DFT (r2SCAN) predicts that phosphorus at the (11-24)[1-100] symmetric tilt grain boundary in hcp ruthenium (areal solute density 1/0.65 nm⁻²) (remark: only its sign was checked against measurements; the host has moments that may be an artifact) has a Rice-Wang embrittlement energy per solute atom, signed negative for embrittlers and positive for cohesion enhancers, solute at its lowest-energy site on either fracture surface of -1.20 eV and a change in the Griffith work of interfacial separation due to the solute (most stable site on either fracture surface) of -0.30 J/m^2. DFT (r2SCAN) gives a vacancy of O in HfSiO4 (I41/amd) (in its lowest form at each charge) (remark: the spin is unsure; not checked against measurements) a lowest principal elastic dipole moment at charge -2 and E_F = E_v (positive sign: defect expands the lattice) of -1.7 eV, a P_2 (principal elastic dipole components ordered P_1 ≤ P_2 ≤ P_3, positive = expansive), q = -2, E_F = E_VBM of 1.5 eV and a most positive principal value of the elastic dipole tensor for charge state -2, Fermi level pinned at the VBM (positive for an expansive defect) of 7.5 eV.